reaction Ir(MeCp)(cod)* + O* → Ir(cyclo[C(CH2)CHCHCHCH])(cod)* + OH* on Ir(100), cod: 1,5-cyclooctadiene by harmonic transition-state theory on RPBE//rev-vdW-DF2 -> base-10 logarithm of the per-site forward rate constant in s⁻¹ at 200 °C and unit coverages 8.2, base-10 logarithm of the per-site forward rate constant in s⁻¹ at 300 °C and unit coverages 8.8, base-10 logarithm of the per-site forward rate constant in s⁻¹ at 400 °C and unit coverages 9.3
reaction MoCp2Cl2* → Mo(cyclo[CCHCHCHCH])CpCl2* + H* on Mo(110) precovered with 24.0 B per nm², 1.75 nm² cell by harmonic transition-state theory on r2SCAN+rVV10//rev-vdW-DF2 (remark: the same calculation in rev-vdW-DF2 missed its lab check on clean surfaces' barriers; the barrier may be too high, as the path starts above the reactants' lowest state; the search may have missed a lower arrangement of the layer; may be too fast, as any rise to the separated fragments isn't counted; further bonds break past the saddle) -> log10 kf(200 °C) in s⁻¹ -2.1, log10 kf(300 °C) in s⁻¹ 0.5, log10 kf(400 °C) in s⁻¹ 2.4, log10 of the reactive sticking coefficient at 300 °C -0.2
bond-breaking step CH3CH2I* → C2H5* + I* on iodine-precovered rhodium (111), 5.0 I nm⁻², 1.01 nm² cell by harmonic transition-state theory on r2SCAN+rVV10//rev-vdW-DF2 (remark: the same calculation in rev-vdW-DF2 missed its lab check on clean surfaces' barriers; the slab's lower magnetic state isn't used) -> log10 kf(200 °C) in s⁻¹ 5.6, log10 kf(300 °C) in s⁻¹ 7.0, log10 kf(400 °C) in s⁻¹ 7.9, common logarithm of the rate constant of the back reaction in s⁻¹ per site, at 300 °C and unit coverages 4.0
reaction Ru(EtCp)* + O* → Ru* + cyclo[C(CH2CH3)(O)CHCHCHCH]* on Ru(10-15) by harmonic transition-state theory on r2SCAN+rVV10//rev-vdW-DF2 (remark: the same calculation in rev-vdW-DF2 missed its lab check on barriers; an adsorbate's ring lies on the surface, and has nearly left its metal; the saddle is only one stage's, and another may be higher; the barrier may be far too high, as the path may not begin at the reactant's lowest pose; DFT didn't follow the whole path) -> base-10 logarithm of the per-site forward rate constant in s⁻¹ at 200 °C and unit coverages -18.1, base-10 logarithm of the per-site forward rate constant in s⁻¹ at 300 °C and unit coverages -12.7, base-10 logarithm of the per-site forward rate constant in s⁻¹ at 400 °C and unit coverages -8.9